ScO3 (Cmcm) / DFT-r2SCAN / formation energy from the elements -2.12 eV/atom
In2Al3N4Sb (No. 44) / PET-OMat-S (machine-learned potential) / average volume per atom 15.4 Å³/atom
Ge3SeTe2 (No. 139) / DFT-r2SCAN (remark: doubtful: the gap is so narrow that the bands may be crossed or inverted) / calculated direct gap E_g,dir 0.164 eV
LaPt5As (No. 123) / DFT-HSE06 / mean density of states in a window of roughly ±0.2 eV centred on E_F 0.299 states/eV per atom
IrCuCdGa (No. 119) / PET-MAD-S 1.6 (machine-learned potential) / elastic stiffness c44 41.95 GPa / Poisson's ratio (Voigt–Reuss–Hill average) 0.412 / longitudinal wave speed c_L in a polycrystal 3.976 km s⁻¹ / polycrystalline transverse sound velocity 1.540 km s⁻¹ / Debye temperature from elastic wave velocities 211.4 K
BeCu2ZrS4 (No. 40) / mBEEF (remark: doubtful: it includes the strain energy of another functional's geometry) / total energy with respect to the I-42m-ordered phase -14.36 meV atom⁻¹
GeI3 (No. 148) / HSE06+D3 / conduction-band effective mass 1.47 mₑ
Zn4SeSTe2 (No. 5) / DFT-r2SCAN / average volume per atom 24.6 Å³/atom
Fe3Mo (No. 223) / DFT-PBEsol / average volume per atom 12.1 Å³/atom
ZnLuAlSe4 (I-4) / DFT-HSE06 / calculated energy gap 3.38 eV
Y6Ag4AlGa (No. 12), (010) in-plane biaxial strain of +1.6% / DFT-r2SCAN / calculated energy gap 0.00 eV
Cs2Hg2Br2I3Cl (No. 6), +1.6% uniaxial deformation along [001] / evGW0@r²SCAN (remark: doubtful: the cell may not be fully relaxed) / calculated energy gap 4.25 eV
Y4Ir7Pb6 (No. 229), +0.5% uniaxial deformation along [001] / DFT-PBEsol / average volume per atom 20.2 Å³/atom
HfTiNi4Si4 (No. 65) / MACE-MPA-0 (machine-learned potential) / average volume per atom 13.4 Å³/atom
Ta2CoSi2 (No. 127) / DFT-r2SCAN / density 11.29 g/cm³ / ⟨d_NN⟩ 2.402 Å / a 5.936 Å / length of lattice vector c 3.983 Å / average distance from the Co site to its 4 nearest neighbors 2.294 Å
HfZr4N5 (No. 139) / LDA (VWN) / mean density of states in a window of roughly ±0.2 eV centred on E_F 0.330 states/eV per atom
Sr3Al3Ge2TaO14 (No. 150) / DFT-PBEsol / bulk modulus 100 GPa
Y2ScTiO6 (No. 148) / DFT-r2SCAN / largest on-site spin moment 0.762 Bohr magnetons / median photon energy hν for optical transitions 7.442 eV
CaMgTi4O10 (No. 38), -0.5% uniaxial deformation along [001] / r²SCAN+D3(BJ) / average volume per atom 13.7 Å³/atom
Pd4CuIn (No. 216), at the lattice parameters of Ni4CuIn / MS-PBEl / mean density of states in a window of roughly ±0.2 eV centred on E_F 0.387 states/eV per atom
Ba2AlGaSn2H2 (No. 156), +1.5% uniaxial deformation along [0001] / DFT-r2SCAN / a 4.568 Å / length of lattice vector c 21.78 Å / density 5.152 g/cm³ / ⟨d_NN⟩ 2.215 Å / shortest Sn–neighbor distance in the first coordination shell 2.704 Å / distance from tin to the furthest atom in its first coordination sphere 2.723 Å
Co4AgAl5 (P4/mmm) / DFT-PBEsol (remark: without LO-TO splitting) / maximum zone-center phonon frequency (no LO-TO splitting) 409 cm-1
Cr6InSi (No. 200) / r²SCAN+rVV10 (remark: doubtful: it includes the strain energy of another functional's geometry) / formation energy from the elements 0.23 eV/atom
Co3Ni2Cu2 (R3m) / DFT-PBEsol / formation energy from the elements 0.04 eV/atom
C7H5BrTe2 (No. 4) / r²SCAN+D3(BJ) / mean first-shell distance at the Te site 1.919 Å
V7InN2 (No. 123) / MACE-MPA-0 (machine-learned potential) / isotropic shear modulus μ (Hill approximation) 51.56 GPa / VRH Young's modulus 142.4 GPa / elastic stiffness c11 267.8 GPa / elastic stiffness c12 165.2 GPa / elastic stiffness c13 164.2 GPa / elastic stiffness c33 270.4 GPa
MnRu2In3 (P4/mmm) / DFT-r2SCAN (remark: without LO-TO splitting) / maximum zone-center phonon frequency (no LO-TO splitting) 203 cm-1
Mg2GeO4 (No. 122), (001) in-plane biaxial strain of -3% / DFT-PBEsol / strain energy per atom 7.683 meV atom⁻¹ / half-trace of the in-plane stress tensor (compression negative) -3.198 GPa
Ag2Co2TiSe6 (No. 162) / DFT-HSE06 / calculated energy gap 0.73 eV
FeAu2In (No. 47), +3% uniaxial deformation along [100] / DFT-r2SCAN / mean density of states in a window of roughly ±0.4 eV centred on E_F 0.523 states/eV per atom / largest on-site spin moment 3.105 Bohr magnetons / strain energy per atom 2.698 meV atom⁻¹ / axial stress under uniaxial loading (tensile positive) 2.053 GPa
WSSe (P3m1) / rev-vdW-DF2 / average volume per atom 19.3 Å³/atom
rocksalt TlCl (No. 225) / GW (G0W0@r²SCAN) / calculated direct gap E_g,dir 3.738 eV; vs measured: TlCl (Pm-3m): smallest direct gap 3.42 eV